DFT results

r2SCAN+rVV10 run on Co(CO)3(NO) on an otherwise clean Rh(111) surface, coverage 1.01 per nm², intact (remark: at best metastable, as a reacted form is lower in r2SCAN+rVV10) finished: shortest bond from adsorbate C to surface Rh = 1.89 Å, largest change in Co-C bond length on adsorption = 0.253 Å, largest change in C-O bond length on adsorption = 0.027 Å, largest change in Co-N bond length on adsorption = -0.019 Å
rev-vdW-DF2 run on Al/Rh-terminated RhAl(110) with adsorbed cyclo-CH2CH2CH2CHCH finished: shortest bond from adsorbate C to surface Rh = 2.27 Å, longest C-C bond length within the adsorbate = 1.53 Å